Calculated properties

Within RPBE//rev-vdW-DF2, the elementary step CH$_{3}$CH(CH$_{3}$)OH* → CH$_{3}$CH(CH$_{2}$)OH* + H* on the Ru(0001) surface precovered by 3.1 Me-amd nm⁻² (1.59 nm² cell, Me-amd: N,N'-dimethylacetamidinate) (remark: the barrier may be too high, as the path starts above the reactants' lowest state) is found to have an apparent activation energy relative to the gas-phase reactant of 2.82 eV.
Within r2SCAN+rVV10//rev-vdW-DF2, the reaction N2H4* → NH2NH* + H* on Mo(110) precovered with 2.9 (CH3)3CN per nm² (1.75 nm² cell) (remark: the same calculation in rev-vdW-DF2 missed its lab check on clean surfaces' barriers; any barrier to entering the layer is left out) is found to have an apparent activation energy relative to the gas-phase reactant of -0.68 eV.
Within r2SCAN+rVV10//rev-vdW-DF2, the reaction CH3CH2I* → C2H5* + I* on Ir(111) precovered with 2.9 CH2CHCH2 per nm² (1.03 nm² cell) (remark: the same calculation in rev-vdW-DF2 missed its lab check on clean surfaces' barriers; the program warned about an electronic state; the layer rearranges into a higher form than its reference, and a lower one may exist; any barrier to entering the layer is left out) is found to have an apparent activation energy relative to the gas-phase reactant of -0.54 eV.
Within optB88-vdW//rev-vdW-DF2, the reaction (CH3)3CNH2* → CH3C(CH2)(CH3)NH2* + H* on Rh(111) precovered with 6.0 Cl per nm² (1.01 nm² cell) (remark: the same calculation in rev-vdW-DF2 missed its lab check on clean surfaces' barriers; the barrier may be too high, as the path starts above the reactants' lowest state; any barrier to entering the layer is left out) is found to have an apparent activation energy relative to the gas-phase reactant of -0.51 eV.
the reaction Ti(N(CH3)2)4* → Ti(CH3NCH2)(N(CH3)2)3* + H* on Si-terminated C54-TiSi2(111) precovered with 3.9 N(CH3)2 per nm² (1.82 nm² cell) was studied in RPBE//rev-vdW-DF2 (remark: the search may have missed a lower arrangement of the layer), where its apparent activation energy relative to the gas-phase reactant equals 2.16 eV.
Within r2SCAN+rVV10//rev-vdW-DF2, the dissociation of adsorbed Si$_{2}$Cl$_{6}$ into adsorbed SiCl$_{2}$SiCl$_{3}$ and adsorbed Cl on the Si-terminated (111) surface of CoSi$_{2}$ precovered with 8.1 Cl per nm² (slab area 1.12 × 10⁻¹⁴ cm² per cell) (remark: the same calculation in rev-vdW-DF2 missed its lab check on clean surfaces' barriers; the saddle has no imaginary mode on a rigid slab; the surface itself rearranges; the layer rearranges into a higher form than its reference, and a lower one may exist; the saddle is mainly another motion than the bond's breaking) is found to have an apparent activation energy relative to the gas-phase reactant of 3.83 eV and a change in transition-state energy from the clean surface, with both energies relative to the gas of 3.51 eV.